gas-phase abstraction reaction between Hf(N(CH3)2)4 and CH3 producing Hf(CH3NCH2)(N(CH3)2)3 plus CH4 by ωB97X-D3(BJ) -> C-H distance (reacting bond in the first reactant) 1.10 Å, C-H Mayer bond order (reacting bond in the first reactant) 0.95, Hirshfeld charge on the Hf in the first reactant 0.70 e, Hirshfeld charge on the C at the reaction site in the first reactant -0.07 e
InP(111)A-2×2, otherwise clean, reaction C2H5* + H* → C2H6(g) (recombinative desorption) at two bonded surface atoms (In-C2H5 and P-H), in-plane supercell area 1.80 nm² by transition-state theory on RPBE//r2SCAN+rVV10 (remark: r2SCAN+rVV10 missed its lab check on barriers; a higher saddle may lie on the way) -> log10 of the rate constant of crossing the barrier in s⁻¹ (400 °C) 1.0, log10 of the rate constant of crossing the barrier in s⁻¹ (550 °C) 3.2, log10 of the rate constant of crossing the barrier in s⁻¹ (700 °C) 4.7
MgO [Fm-3m], Hg on the Mg site, charge +2, spin 1, about Oh symmetry, nucleus: Hg with 6 O at 2.15 to 2.16 Å, part of the defect and with the most spin by HSE06 (remark: the isotropic part lacks core polarization) -> principal ¹⁹⁹Hg hyperfine value (smallest in size) -1660 MHz, principal ¹⁹⁹Hg hyperfine value (middle in size) -1660 MHz, principal ¹⁹⁹Hg hyperfine value (largest in size) -1660 MHz
reaction Co(tmeda)(C2H5)Cl* → Co(tmeda)(C2H4)Cl* + H* on Co(0001), tmeda: tetramethylethylenediamine by optB88-vdW//rev-vdW-DF2 (remark: the same calculation in rev-vdW-DF2 missed its lab check; the barrier may be far too high, as the path may not begin at the reactant's lowest pose; further bonds break past the saddle) -> activation barrier from the adsorbed reactant 1.47 eV
β-Si3N4, Si on the N site paired with Ti on the Si site, charge 0, spin 1/2, on the N site with 3 Si at a mean 1.73 Å, about Cs symmetry, nucleus: Si with 3 N at 1.78 to 1.79 Å, 2.5 Å from the atom with the most spin by PBEsol on HSE06 geometries -> net spin on the atom (in its Voronoi cell) -0.014 electrons
GaInZnO4 [R3m], Pb on the In site, ordered structure, charge state +1, phonon-carrier scattering neglected, directionally averaged by HSE06 (partly with r2SCAN force constants) + T-matrix and Boltzmann transport (remark: the same calculation in r2SCAN missed its lab check on dopants that give free carriers; the defect's scattering is probably a little low; the real, disordered material conducts heat much less well) -> lattice thermal conductivity at 300 K (1e17 defects/cm³) 24.6 W/(m K), lattice thermal conductivity at 300 K (1e18 defects/cm³) 24.6 W/(m K), lattice thermal conductivity at 300 K (1e19 defects/cm³) 24.2 W/(m K), lattice thermal conductivity at 300 K (1e20 defects/cm³) 21.6 W/(m K), lattice thermal conductivity at 300 K (1e21 defects/cm³) 14.1 W/(m K)
chlorine-for-selenium substitution paired with a neighbouring selenium vacancy within the same selenium sublayer of free-standing 1L 2H-MoSe2 by rev-vdW-DF2 (remark: not checked against measurements) -> binding energy (positive if they attract) (between neutral defects) 0.50 eV
bare GaAs(110) surface, C atom (bonded to H, O and 2 C) of intact adsorbed AlMe2(OiPr), coverage 0.74 × 10¹⁴ cm⁻² by HSE06 ΔSCF on r2SCAN+rVV10 geometries (remark: its lab check passed, but had no case like this) -> core-level C 1s binding energy (from the vacuum level of the adsorbate-free surface, calibrated to one measured line) 291.30 eV
MFM capacitor at V = 0 (film: Pca21 HfO2 (001), both electrodes: Mo (110)), 10 cation monolayers, bcc molybdenum epitaxially strained to the film, atomically sharp interfaces, single domain, P measured from cubic fluorite by RPBE on r2SCAN+rVV10 geometries (remark: not checked against measurements) -> out-of-plane electric field in the film (negative if it opposes the polarization) 1.9 MV/cm
diffusion of the interstitial F along the Σ5 (210)[001] symmetric tilt grain boundary in fluorite NiSi2 by RPBE (remark: not checked against measurements; some host atoms leave their sites in the lowest form) -> migration barrier (along [001]) 1.11 eV, migration barrier (along [1-20]) 1.11 eV, migration barrier in the easiest direction minus the bulk's 0.20 eV, migration barrier in the easiest direction minus the bulk's, plus the segregation energy -1.75 eV
a single Nb adatom at a B step (with a triangular microfacet) of Pt(111) by r2SCAN+rVV10 (remark: this method missed its lab check on barriers; the adatom is metastable, as it's lower once it enters or rearranges the surface; the slab's magnetism may be an artefact) -> hopping barrier on the upper terrace 0.209 eV, hopping barrier along the step's foot 0.635 eV, barrier for descending the step by a hop, from its upper edge 0.923 eV, Ehrlich-Schwoebel barrier by a hop (descent saddle less terrace saddle) 0.987 eV, barrier for descending the step by exchange, from its upper edge 0.085 eV, Ehrlich-Schwoebel barrier by exchange (descent saddle less terrace saddle) 0.149 eV
reaction Ti(N(CH3)2)3(Cp)* → Ti(CH3NCH2)(N(CH3)2)2(Cp)* + H* on Si-terminated C54-TiSi2(111) precovered with 4.4 I per nm², slab cell with a surface area of 1.82 nm² by harmonic transition-state theory on optB88-vdW//rev-vdW-DF2 (remark: the same calculation in rev-vdW-DF2 missed its lab check on clean surfaces' barriers; may be too fast, as any rise to the separated fragments isn't counted) -> log10 of the forward rate constant in s⁻¹ (200 °C) 5.6, log10 of the forward rate constant in s⁻¹ (300 °C) 6.6, log10 of the forward rate constant in s⁻¹ (400 °C) 7.3, log10 of the reaction probability per collision from the gas (300 °C, if the layer doesn't block it) -4.8
a-As2Se3, reaction As-As + HF → As-F + H-As of one molecule with one As-As bond, lowest among the bonds of this kind examined by PBE0-D3(BJ) on r2SCAN+rVV10 geometries (remark: the same calculation in r2SCAN+rVV10 missed its lab check on reaction energies; a learned potential made the glass) -> reaction energy (from the free gas and the empty glass, negative if favourable) 0.12 eV
the fifth transition state in the aqueous cleavage of the Si-N bond of Si(OSiH3)(NH2)2-NHSiH3 (a cluster model of silicon oxynitride) by water (helped by NH3), 3 further explicit waters, etchant at 1 mol/L, associative path; at this point: H transfer by B3LYP-D4/C-PCM -> Si-N distance (bond to the leaving group) 1.979 Å, magnitude of the imaginary frequency 571 cm-1
Ge [Fd-3m], ordered P-for-Ge substitution (1 per 16 Ge sites), electrically neutral F-43m cell of Ge15P, shear loading along [11-2] on (111), fully relaxed apart from the imposed shear by r2SCAN (remark: not checked against measurements; earlier instabilities weren't tested) -> ideal shear strength (first peak of the true stress) 5.66 GPa, engineering shear strain at the peak stress 38.5 %, change in the ideal shear strength from the pure host's -8.6 %
otherwise bare InSb(110), reaction H* + H* → H2(g) (recombinative desorption) at two bonded surface atoms (In-H and Sb-H), in-plane supercell area 1.80 nm² by HSE06-D3(BJ)//r2SCAN+rVV10 (remark: r2SCAN+rVV10 missed its lab check on barriers) -> activation barrier 1.22 eV, reverse barrier (from the adsorbed products) 1.57 eV
subsurface interstitial O under the Al/Ru-terminated RuAl(110) surface, 1.3 O atoms/nm², most stable site up to 2.15 Å deep by rev-vdW-DF2 -> largest displacement of a host atom 0.53 Å, strain energy of the host lattice 1.10 eV
reaction 3 MoO2Cl2(g) + (CH3)3CNH2(g) → MoN(s) + 2 MoOCl3(g) + 4 CO(g) + 11/2 H2(g) by RPBE//rev-vdW-DF2 (remark: this method missed its lab check, putting depositions too far uphill) -> electronic reaction energy 8.85 eV, reaction free energy with each gas at 1 bar (200 °C) 2.50 eV, reaction free energy with each gas at 1 bar (300 °C) 1.46 eV, reaction free energy with each gas at 1 bar (400 °C) 0.40 eV
zinc-blende GaSb [F-43m], vacancy on Sb's site, charge +3 by PBEsol (partly with r2SCAN force constants) + T-matrix (remark: not checked against measurements; the defect's scattering is probably a little low; a charged defect's resonance can depend on the cell's size; the host's gap nearly or wholly closes in this functional; a lower structure may have been missed; this charge state may not be the stable one) -> lowest resonant phonon-scattering frequency (sharp or broad, from the scattering phase shifts) 2.4 THz
gaseous Ni(PF3)3, name: tris(trifluorophosphine)nickel by binary-encounter-Bethe (BEB) theory on G0W0 levels//ωB97X-D3(BJ) (remark: not checked against measurements) -> electron-impact ionization rate coefficient (Maxwellian electrons, kT = 2 eV) 3.6e-16 m³/s, electron-impact ionization rate coefficient (Maxwellian electrons, kT = 3 eV) 2.5e-15 m³/s, electron-impact ionization rate coefficient (Maxwellian electrons, kT = 5 eV) 1.7e-14 m³/s, electron-impact ionization rate coefficient (Maxwellian electrons, kT = 10 eV) 1e-13 m³/s
wurtzite AlN [P63mc], Hf on Al's site next to Zr on Al's site, charge -1, spin 1/2, about Cs symmetry by r2SCAN on HSE06 geometries -> net spin on all the Al atoms 0.22 electrons, net spin on all the Hf atoms 0.18 electrons, net spin on all the N atoms 0.30 electrons, net spin on all the Zr atoms 0.30 electrons
zinc-blende Si0.5Ge0.5, Ag on the Si site, an ordered alloy, charge -1, spin 1, about C3v symmetry, nucleus: Ge with 4 Si at 2.40 to 2.41 Å, 6.05 Å from the atom with the most spin, mean of 6 alike by r2SCAN on HSE06 geometries (remark: the ground state is unsure) -> net spin on the atom (in its Voronoi cell) 0.032 electrons
Ti2AlC [P63/mmc], interstitial Zn by optB86b-vdW on r2SCAN geometries (remark: not checked against measurements) -> solution energy (against bulk Zn) 0.48 eV
the aqueous reaction CH3C(O)OOH + Si(OH)3(SiH2F) → CH3COOH + Si(OH)3(OSiH2F), undissociated molecules at 1 mol/L in pure water, no explicit solvent by DLPNO-CCSD(T)/CBS//B3LYP-D4 plus ωB97M-V/SMD solvation (remark: checked against only a few measurements) -> Gibbs energy of reaction at 25 °C -594.5 kJ/mol
single N atom on the Rh(111) surface bearing 1.9 CH3C5H4 per nm², slab cell with a surface area of 1.57 nm² by rev-vdW-DF2 (remark: this method missed its lab check on clean surfaces) -> formation energy (against NH3(g) and H2(g)) 0.35 eV
Al3Ru2 [I4/mmm], vacancy-assisted Hf migration, Al-substitutional, in a pair with V_Al, rich limits at Δμi = 0 or zero vacancy formation energy, whichever is reached first, without other compounds by optB86b-vdW on r2SCAN geometries (remark: the same calculation in r2SCAN missed its lab check; a lower, disordered structure isn't counted; an upper bound; diffusion in real samples may be far faster) -> activation energy of diffusion with equilibrium vacancies (Ru-rich) 3.20 eV, activation energy of diffusion with equilibrium vacancies (Al-rich) 4.31 eV
F_O defect in amorphous Ga2O3, at the oxygen site with four gallium nearest neighbours at 1.86, 1.94, 2.05 and 2.08 Å prior to defect formation by HSE06 (remark: a learned potential made the glass; not checked against measurements; one site in one model; a lower form of another sort isn't counted) -> Fermi level, counted upwards from the conduction band minimum, at which the ion takes two electrons and parts into a neutral O vacancy and a distant ion (charge +1) -0.45 eV
AlRh [Pm-3m], vacancy-assisted Li migration, Rh-substitutional, in a pair with V_Rh, rich limits at Δμi = 0 or zero vacancy formation energy, whichever is reached first, without other compounds by PBEsol on r2SCAN geometries (remark: the same calculation in r2SCAN missed its lab check; an upper bound; diffusion in real samples may be far faster) -> activation energy of diffusion with equilibrium vacancies (Rh-rich) 5.39 eV, activation energy of diffusion with equilibrium vacancies (Al-rich) 3.45 eV
V_O–N complex (2 N in place of 2 O next to the vacancy) near the a-SiO2/a-InGaZnO4 interface in model 2, a-InGaZnO4 side of interface 1, d = 6.6 Å by r2SCAN (remark: one site in one model; one charge is only metastable; the glass itself may hold the carrier; involves a charge at which two N have bonded as N2 or its anion; includes a wider rearrangement of the stack; an unsure charge correction; the same calculation in HSE06 missed its lab check) -> transition level above valence band of amorphous InGaZnO4 (+6/+5) 2.34 eV
clean Ge(001)-2×1, reaction AsH3(g) → AsH2* + H* (dissociative adsorption; AsH2 goes to the Ge atom and H to the P atom) at the two atoms of one dimer (bare Ge and bare P), 2.56 nm² cell by transition-state theory on RPBE//r2SCAN+rVV10 (remark: r2SCAN+rVV10 missed its lab check on barriers; the adsorbed state is at another site) -> log10 of the rate constant of crossing the barrier in s⁻¹ (from the adsorbed state, 300 °C) 6.0, log10 of the rate constant of crossing the barrier in s⁻¹ (from the adsorbed state, 400 °C) 7.0, log10 of the rate constant of crossing the barrier in s⁻¹ (from the adsorbed state, 500 °C) 7.7
theta-Al2O3, Al vacancy, Al sublattice position coordinated by 4 O atoms, mean separation 1.77 Å, total spin magnetization 2 μB (charge state +1), 3 μB (charge state 0) by HISS (remark: the spin is unsure) -> mass-weighted displacement ΔQ between the charge states (+1/0) 5.93 amu^½ Å, largest displacement of an atom between the charge states (+1/0) 0.94 Å
polar orthorhombic (Pca21) Hf0.5Zr0.5O2 with Sr on 6.25% of the cation sites and compensating vacancies on 3.12% of the O sites, clamped to the polar phase's (001) plane at +2% biaxial strain, in its own lowest orientation, one quasi-random Hf15Zr15Sr2O62 cell by r2SCAN+rVV10 -> effective coordination number of Sr 6.2, mean bond length of Sr 2.466 Å, effective coordination number of Hf 6.5, mean bond length of Hf 2.131 Å, effective coordination number of Zr 6.3, mean bond length of Zr 2.143 Å